DFT results

DFT (r2SCAN) run on rhombohedral lanthanum aluminum oxide, Fe_{i} diffusion, path: the lowest for long-range travel along one line, charge +3 (remark: rough, as the host's stress is far from linear; a rival form or path lies close; the supercell may bias an open shell's anisotropy; not checked against measurements) finished: lowest principal value of the elastic dipole difference, saddle point minus orientation-averaged ground state (positive = expansive) = -5.7 eV, middle eigenvalue of ΔP = P_saddle − ⟨P_ground state⟩, with ⟨ ⟩ the average over orientations (positive for lattice expansion) = -2.4 eV, largest eigenvalue of ΔPij = Pij(saddle) − ⟨Pij(ground state)⟩ averaged over orientations (positive for lattice expansion) = 27.9 eV